Computed values

Calculations on the scandium-manganese pair (ScGa–MnGa) in gallium(III) nitride (charge 0, spin 2, about Cs symmetry, nucleus: Ga with 4 N at 1.92 to 1.95 Å, 3.22 Å from the atom with the most spin, mean of 2 alike) with DD-PBE0 on HSE06 geometries yield a ⁶⁹Ga nuclear quadrupole coupling eQV_zz/h of 3.03 MHz and an integrated spin magnetization in the atom's Voronoi volume of 0.013 electrons.
With DD-PBE0 on HSE06 geometries, we obtain for Tc on Ga's site in beta-Ga2O3 in C2/m (charge +1, spin 3/2, on the Ga site with 6 O at a mean 2.00 Å, about Cs symmetry, nucleus: Ga with 4 O at 1.82 to 1.86 Å, 3.38 Å from the atom with the most spin, mean of 2 alike, the higher in isotropic coupling's size of 2 such) a ⁶⁹Ga nuclear quadrupole coupling eQV_zz/h of 17.0 MHz and an integrated spin magnetization in the atom's Voronoi volume of 0.006 electrons.